Calculated properties

formula & symmetry & case & theory & remark & net spin moment of the cell [μB] & largest spin moment on one atom [μB] \\
\hline
SiC & P3m1 & N substituting for C (site 3 of 5), 1 in 20 & GGA-PBEsol & doubtful & 0.124 & 0.005 \\